First-principles data

Crystal  Symmetry  Method  Remark  HgZn₄S₂Se₃–HgCd₄S₂Se₃ mixing energy (R3m endmembers as reference) [meV/atom]
Hg₂Zn₃Cd₅S₄Se₆  Cm  hybrid DFT (HSE06)  doubtful: it includes the strain energy of another functional's geometry  8.539